DFT results

bare (111)-oriented iridium surface, surface Ir atom (bonded to 9 Ir, and to Ga of the adsorbate; level with the adsorbate-free surface's top heavy atom; one of 3 alike) beside reacted GaEt3 (split into C2H5Ga (on Ir) and 2 × C2H5 (on Ir)), adsorption density 0.98 nm⁻²; PBEsol ΔSCF on r2SCAN+rVV10 geometries (remark: its lab check passed, but had no case like this; other products may be lower); core-level Ir 4f7/2 binding energy (from the Fermi level, calibrated to one measured line) 60.31 eV; core-level Ir 4f7/2 binding-energy shift (relative to the substrate's own line) -0.50 eV